DFT results

Q: What does LAK on r²SCAN geometries give for an H atom (neighbours Ga at 1.66 Å (which has 4 O), In at 2.39 Å (3 O), In at 2.44 Å (5 O); nearest O at 2.61 and 2.71 Å) at an O vacancy holding two H (charge 0; as two H on metals; the missing O was bonded to 3 In and 1 Ga; nearest metals Ga at 1.9 Å, In at 2.3 Å, In at 2.3 Å, In at 2.4 Å and In at 3.5 Å) in amorphous InGaZnO_x (In/Ga/Zn molar ratio 5/1/3) (remark: such values missed their lab check, which had only other elements; a learned potential made the glass)?
A: The electric quadrupole coupling constant C_Q of the ²H nucleus is 0.060 MHz and the electric field gradient asymmetry parameter is 0.09.

Q: What does PBEsol give for hcp Pb (space group P63/mmc) (r2SCAN structure)?
A: The ρλ along the a axis at constant λ is 8.98 ×10⁻¹⁶ Ω m², the resistivity–mean free path product for transport along c, constant-λ approximation is 7.92 ×10⁻¹⁶ Ω m² and the resistivity times electron mean free path (same λ for all states, from the directional mean of the conductivity) is 8.60 ×10⁻¹⁶ Ω m².

Q: What does HSE06 ΔSCF on r²SCAN+rVV10 geometries give for a C atom (in C5H13O2Si; bonded to 3 H and O; one of 2 alike) of the adsorbed product of the step O-H* + Si(nPr)(OMe)3 → O-Si(nPr)(OMe)2* + MeOH on low-cristobalite SiO₂ (101) facet terminated by single silanols at 4.9/nm² (coverage 0.61 per nm²) (remark: its lab check passed, but had no case like this; the product may have lower forms)?
A: The EB(C 1s) (adsorbate-free surface E_vac = 0, calibrated to one experimental line) is 292.31 eV.

Q: What does r²SCAN+rVV10 give for individual Al atom on a free-standing 1H-MoS₂ membrane with a defect cut from its upper face by removing one Mo and three S atoms bonded to it (at the transition state for passing through) (remark: the top is a crossing of two electronic states)?
A: The z coordinate relative to the sheet's mid-plane is -1.03 angstrom, the Bader charge on the Al atom is 1.87 e, the Al magnetic moment (Hirshfeld) is 0.02 μ_B, the total magnetic moment is 1 μ_B, the nearest-neighbour Al–S distance is 2.27 angstrom and the nearest-neighbour Al–Mo distance is 2.69 angstrom.

Task: estimate the optB88-vdW//r²SCAN+rVV10 result for MoO2Cl2 adsorbed on a full inhibitor layer of butyl(dimethylamino)dimethylsilane (bound by SiMe2(nBu)(NMe2) → SiC8H20N* + ½ H2; 2.0 per nm²), less one molecule per cell, on clean Mo(110) (1.54 nm² cell) (remark: not checked against measurements).
Answer: molecular adsorption energy (negative if bound) -4.67 eV

Task: estimate the r²SCAN result for a Zn atom (bonded to 4 O; 3.29 Å from the defect) at an O vacancy holding one H (charge -1; as H on metal; the missing O was bonded to 1 In, 2 Ga and 1 Zn; nearest metals Zn at 1.8 Å, In at 2.2 Å, Ga at 2.4 Å, Ga at 3.1 Å and Zn at 3.4 Å) in amorphous InGaZnO_x (In/Ga/Zn molar ratio 1/2/1) (remark: such values missed their lab check; a learned potential made the glass; it may ionize in a larger cell; metals trap two of the electrons, and in HSE06 such forms are almost never as stable as charge +1).
Answer: ⁶⁷Zn quadrupolar coupling constant C_Q 31.1 MHz and electric field gradient asymmetry parameter 0.45

Task: estimate the rev-vdW-DF2 result for CHCHCCH* dissociation into CHCHC* and CH* on Rh(111) (remark: not checked against measurements).
Answer: ΔE_rxn (species adsorbed separately) -0.13 eV

Q: What does RPBE on rescaled r²SCAN geometries give for a freestanding 0.68 nm thick membrane with (11-20) surface orientation, made of ruthenium metal (space group P6₃/mmc, hexagonal) (5 atomic layers) (remark: functionals differ widely on its moments)?
A: The N(EF) is 1.53 states/(eV atom).

Task: estimate the HSE06+rVV10 on r²SCAN+rVV10 geometries result for Ag single atom on defective free-standing 1H-WS₂ monolayer with one missing W atom (where it lands, in a periodic sheet of 80 atoms).
Answer: absolute HOMO level on the vacuum scale, atom side -5.63 eV and LUMO level, with the atom-side vacuum level as zero -4.84 eV

Task: estimate the PBEsol at r²SCAN's lattice result for the complex formed by a hydrogen interstitial and antisite oxygen on the nitrogen sublattice in sinoite (disilicon dinitride oxide) (charge 0, C1 symmetry, local vibrational mode: the 2nd highest of 2, a bend or wag of H across its bond to Si, in a phonon gap) (remark: its lab check passed, but had no case like this).
Answer: ν_harm 795 cm^-1

Task: estimate the r²SCAN+rVV10 result for Sc- and F-doped o-Hf₀.₅Zr₀.₅O₂ (Pca2₁), Sc on 6.25% of cation sites and F on 3.12% of anion sites (stress-free, one quasi-random Hf15Zr15Sc2O62F2 cell, single domain, axis 1 the long one and 3 along the polarization as counted from fluorite) (remark: not checked against measurements).
Answer: piezoelectric strain constant d33 -2.1 pm/V, piezoelectric strain constant d31 -2.4 pm/V, piezoelectric strain constant d32 -2.4 pm/V, piezoelectric strain constant d15 -2.8 pm/V, piezoelectric strain constant d24 6.8 pm/V and substrate-clamped piezoelectric response d33,f along c -3.60 pm/V

Q: What does r²SCAN+rVV10 give for Hf(NMe2)4 adsorbed on hydroxylated wurtzite ZnO(10-10), with 3.0 terminal OH, 3.0 bridging OH and 3.0 H2O per nm² (coverage 0.75 per nm², intact) (remark: at best metastable, as a reacted form is lower in r2SCAN+rVV10)?
A: The shortest interfacial Hf-O bond, adsorbate Hf to substrate O is 2.19 angstrom, the O-H(surf)···N hydrogen bond length (shortest, H···N) is 1.55 angstrom, the largest adsorption-induced change in Hf-N bond length is 0.109 angstrom, the largest adsorption-induced change in C-N bond length is 0.019 angstrom and the largest adsorption-induced change in C-H bond length is -0.012 angstrom.